Computed values

Crystal, Symmetry, Case, Functional, Remark, Result
atomic Cl adsorbed on Ru/Si-terminated CsCl-type RuSi(110) precovered with 3.1 PF3 per nm², -, simulation cell of 0.97 nm² in the surface plane, optB88-vdW//rev-vdW-DF2, the same calculation in rev-vdW-DF2 missed its lab check on clean surfaces, binding energy to the surface (negative if bound) -2.95 eV; adsorption energy difference from the bare surface (positive if weaker) 0.04 eV
bare Ir(111) surface, -, "ordered monolayer of the phosphonic acid C2H7O3P (R-PO(OH)2 → RPO3H* + ½ H2, R = ethyl), surface density 3.93 molecules per nm², 1 in each cell", rev-vdW-DF2, this kind of calculation missed its lab check; such changes were mostly too negative, coating-induced work function change -2.05 eV
"iron cluster containing 3 atoms, supported on copper(111)", -, unreacted with the surface, r2SCAN+rVV10, this method missed its lab check, energy of the heaped or upright form relative to the flat-lying form 1.45 eV
W₂C, P3̄1m, "substitutional Sb on the W site, rich limits from the elemental reference phases or the onset of spontaneous vacancy formation, neglecting secondary compound phases", optB86b-vdW on r2SCAN geometries, not checked against measurements, dissolution energy of Sb from bulk Sb (W-rich) 4.37 eV; dissolution energy of Sb from bulk Sb (C-rich) 4.29 eV